According to ωB97M-V//ωB97X-D3(BJ), the gas-phase protolysis RhCl(PF3)2 + N2H4 → Rh(NH2NH)(PF3)2 + HCl (remark: this method missed its lab check on transition metals' reaction enthalpies) has an enthalpy change of the reaction at 298 K of -4.7 kJ/mol, a Gibbs free energy of reaction at 100 °C and 1 bar of 4.4 kJ/mol, a Gibbs free energy of reaction at 200 °C and 1 bar of 6.7 kJ/mol, a Gibbs free energy of reaction at 300 °C and 1 bar of 8.7 kJ/mol and a Gibbs free energy of reaction at 400 °C and 1 bar of 10.6 kJ/mol. According to RPBE//rev-vdW-DF2, the reaction Ni(PF3)4(g) + 2 SiH3Cl(g) → NiSi(s) + 4 PF3(g) + SiCl2(g) + 3 H2(g) (remark: this method missed its lab check, putting depositions too far uphill) has an electronic reaction energy ΔE_r of 1.80 eV, a Gibbs free energy of reaction at 200 °C and 1 bar partial pressure of each gas of -1.92 eV, a Gibbs free energy of reaction at 300 °C and 1 bar partial pressure of each gas of -2.61 eV and a Gibbs free energy of reaction at 400 °C and 1 bar partial pressure of each gas of -3.30 eV.